Simulation summary

monoclinic CsAgAlF6 (space group C2, monoclinic) / SevenNet-0 (machine-learned potential) (remark: doubtful) / formation energy from the elements -2.6 eV atom⁻¹
cubic Fe3Ir (space group Pm-3n, cubic) / SevenNet-0 (machine-learned potential) / Hill shear modulus 31.22 GPa / aggregate Young's modulus Y (VRH) 89.67 GPa / single-crystal elastic constant C11 338.1 GPa / single-crystal elastic constant C12 181.6 GPa / single-crystal elastic constant C44 14.99 GPa / Poisson's ratio from the Hill-averaged bulk and shear moduli 0.436
AlInGa4P2As4 (space group C222) / DFT-PBEsol / formation energy from the elements -0.3 eV atom⁻¹
orthorhombic Cu2GeS3 (space group Imm2, orthorhombic), +2.4% uniaxial deformation along [001], cell otherwise fixed / DFT-r2SCAN / wavenumber of the lowest-lying optical phonon at the Brillouin zone centre (negative if imaginary) 69.89 cm-1